Computed values

r2SCAN+rVV10 predicts that Hg2CdTe2S (space group Cmc21, no. 36) has a formation energy of -0.32 eV per atom.